Simulation summary

With HSE12s+SOC, we obtain for Al5P2SbAs2 (C2) (remark: doubtful: it includes the strain energy of another functional's geometry) a formation energy referenced to the C2 phases of Al<sub>5</sub>P<sub>2</sub>As<sub>3</sub> and Al<sub>5</sub>P<sub>2</sub>Sb<sub>3</sub> of 9.963 meV atom⁻¹.